| formula | symmetry | theory | formation energy [eV atom⁻¹] |
|---|---|---|---|
| platinum tin vanadium selenide Pt$_2$SnVSe$_6$ | #1 | r2SCAN+rVV10 | -0.46 |